Calculated properties

A surface Zr atom (bonded to 6 O, and to C of the adsorbate; 1.8 Å below the adsorbate-free surface's top heavy atom) beside reacted CF2 (split into CHFO (with OH from the slab, on Zr) and F (on Zr)) on hydroxyl-covered monoclinic ZrO$_{2}$($\bar{1}$11) with a bridging OH density of 4.5 × 10¹⁴ cm⁻² (adsorption density 0.75 nm⁻²) was studied in HSE06 ΔSCF on r²SCAN+rVV10 geometries (remark: its lab check passed, but had no case like this; its calibration, in a metal, may not carry over; other products may be lower; less sure for a transition metal in a compound), where its E$_{B}$(Zr 3d5/2) (adsorbate-free surface E$_{vac}$ = 0, calibrated to one experimental line) equals 186.11 eV.